ScTaO4 (C2/c), -3.6% biaxial strain in the (001) plane, other dimensions held | HSE06 | lowest zone-centre optic mode frequency (negative when imaginary) 73.95 1/cm
Mg$_{3}$Zn$_{2}$STe$_{4}$ (Cm, No. 8), with the lattice vectors of Cd$_{3}$Zn$_{2}$STe$_{4}$ | PBEsol | lowest zone-centre optic mode frequency (negative when imaginary) 42.29 1/cm